First-principles data

r2SCAN+rVV10 run on wz-GaN with a cation-site Y concentration of 33.3%, (0001) film at +2% biaxial strain, one quasi-random Ga32Y16N48 cell, uniform polarization reversal through the layered hexagonal structure (remark: this method missed its lab check; real films switch at far lower fields) finished: forward intrinsic coercive field (maximum-slope estimate from the switching path) = 23.5 MV/cm, intrinsic coercive field from the maximum slope of the switching path, backward = 23.6 MV/cm
PBEsol run on wurtzite AlN with B on 12.5% of the cation sites, stress-free, one quasi-random Al42B6N48 cell, uniform polarization reversal through the layered hexagonal structure (remark: the same calculation in r2SCAN+rVV10 missed its lab check; real films switch at far lower fields) finished: forward intrinsic coercive field (maximum-slope estimate from the switching path) = 30.6 MV/cm, intrinsic coercive field from the maximum slope of the switching path, backward = 30.5 MV/cm